Simulation summary

We ran HSE06 hybrid DFT on Al2 Cu1 Si1 [P6<sub>3</sub>/mmc] and found that its density of electronic states g(E) within roughly 0.2 eV on either side of the Fermi level is 0.325 states/eV per atom, its C11 is 76.53 GPa, its C12 is 119.9 GPa, its C13 is 78.58 GPa, its C33 is 76.42 GPa and its C44 is 24.57 GPa.
We ran r2SCAN+D3(BJ) on γ-H4NBr [P4/nmm] (-0.75% uniaxial strain along [100]) and found that its lowest zone-centre optic mode frequency (negative when imaginary) is 73.95 cm^-1.